{"formula": "A-La₂O₃", "case": "substitutional Cr on the La site, charge 0, spin 3/2, about Cs symmetry, nucleus: La with 7 O at 2.37 to 2.77 Å, 3.89 Å from the atom with the most spin, mean of 2 alike", "xc": "PBEsol on HSE06 geometries", "remark": "hardly checked against measurements for such a metal; the isotropic part lacks core polarization", "isotropic ¹³⁹La hyperfine coupling a [MHz]": -2.02, "axial ¹³⁹La hyperfine coupling b (A∥ = a + 2b) [MHz]": 0.32}